{"formula": "Cu2MgSe4Ti", "sg": "I-4", "case": "keeping the MgCu2TiS4 lattice", "xc": "DFT (PBEsol)", "remark": "doubtful", "mean electron effective mass [m_e]": 1.13}
{"formula": "BeHg2S5Zn2", "sg": "C2221", "xc": "DFT (PBEsol)", "mean electron effective mass [m_e]": 0.14}
{"formula": "C26H17F2NO4", "sg": "P-1", "xc": "rVV10", "remark": "doubtful", "mean electron effective mass [m_e]": 5.84}
{"formula": "C10H6Se2", "sg": "P-1", "xc": "rVV10", "mean electron effective mass [m_e]": 1.33}
{"formula": "F6SrZr", "sg": "Fm-3m", "xc": "DFT-LDA", "remark": "doubtful", "mean electron effective mass [m_e]": 3.11}
{"formula": "alpha-SeSn", "sg": "Pnma", "case": "+3.6% [100]/[010] shear strain", "xc": "GAM", "mean electron effective mass [m_e]": 0.18}
{"formula": "HfS4Sn", "sg": "P-3m1", "xc": "HSE06+D3(BJ)", "mean electron effective mass [m_e]": 0.62}
{"formula": "C7Si5Ti2", "sg": "R3m", "case": "under biaxial strain of -1.5% in the (0001) plane", "xc": "DFT (PBEsol)", "mean electron effective mass [m_e]": 0.55}
{"formula": "Cu3Lu3S5Se", "sg": "P31m", "case": "+4.5% [1-100]/[11-20] shear strain", "xc": "HSE06 hybrid DFT", "remark": "doubtful", "mean electron effective mass [m_e]": 0.62}
{"formula": "CN4Si2", "sg": "Aea2", "case": "+0.5% strain applied along the [010] axis", "xc": "WC", "mean electron effective mass [m_e]": 0.92}
{"formula": "Br4HgPbTl2", "sg": "C2/m", "xc": "HSE06 hybrid DFT", "mean electron effective mass [m_e]": 0.33}
{"formula": "Li2SiTe4Zn", "sg": "I-4", "xc": "HSE06 hybrid DFT", "remark": "doubtful", "mean electron effective mass [m_e]": 0.76}
{"formula": "Bi2Sb4O8BrCl", "sg": "I4/mmm", "xc": "DFT (PBEsol)", "mean electron effective mass [m_e]": 0.27}
{"formula": "NbVO5", "sg": "Cc", "case": "+3% uniaxial strain along [010]", "xc": "r2SCAN meta-GGA", "remark": "doubtful", "mean electron effective mass [m_e]": 1.88}
{"formula": "C20H16Br2", "sg": "P-1", "case": "-0.8% biaxial strain in the (001) plane", "xc": "rVV10", "remark": "doubtful", "mean electron effective mass [m_e]": 1.49}
{"formula": "CaSe2Zn", "sg": "I-42d", "xc": "WC", "mean electron effective mass [m_e]": 0.18}